DFT results

When a neutral Ti vacancy in ZrTiN2 (R-3m) (32-atom cell, from the pure elements) is calculated with GGA-PBE, the formation energy is 3.48 eV. When a neutral N interstitial in HfMoN2 (P-6m2) (36-atom supercell, referenced to the pure elements) is calculated with GGA-PBEsol, the formation energy is 2.41 eV.